First-principles data

- Ta$_{4}$N$_{5}$ in I4/m, ε$_{biax}$ = -2% in the (100) plane: MS1 average DOS within approximately ±0.2 eV of the Fermi level 0.170 states/eV per atom